compound & symmetry & system & functional & remark & calculated band gap [eV] \\
\hline
Ti$_3$WRu$_3$Co & P4mm, tetragonal & - & HSE06 & - & 0.00 \\
Ir$_3$Rh$_3$Pt$_2$Al$_8$ & Fmm2, orthorhombic & Fmm2 ordered phase, 43% dissimilar pairs & HSE06 & - & 0.00 \\
InGa$_4$PSb$_4$ & I$\bar{4}$, tetragonal & in the unit cell of InAl$_4$PSb$_4$ & PBEsol & doubtful: the gap is so narrow that the bands may be crossed or inverted & 0.03 \\
Cu6BiSn & P-6m2 & - & HISS & - & 0.00 \\
TaNiGa & Cmcm, orthorhombic & biaxial ε$_∥$ = -2%, (010) plane & HSE06 & - & 0.00 \\
CuTaF$_6$ & P4$_2$/mcm, tetragonal & in the unit cell of NaTaF$_6$ & HSE06 & - & 3.90 \\
NbSnS3Se & P3m1 & on the lattice of NbPtS3Se & HSE06 & - & 0.00 \\
C$_{10}$H$_{10}$Br$_4$ & P2$_1$/c, monoclinic & under 2 GPa pressure & LDA & - & 2.56 \\
C$_6$H$_3$Cl$_3$ & C2/c, monoclinic & - & PBEsol+D3(BJ) & - & 3.73 \\
Ca$_8$Zn$_6$AlCd & Cmmm, orthorhombic & - & vdW-DF-C09 & - & 0.00 \\
MgGa$_2$GeO$_6$ & R3, rhombohedral & in the unit cell of MgGa$_2$SnO$_6$ & r2SCAN0 & - & 5.28 \\
Ba$_2$LaTaO$_6$ & P2$_1$/c, monoclinic & (010) biaxial strain, ε$_∥$ = +2.4%, ε$_⊥$ = 0 & HSE06 & - & 5.01 \\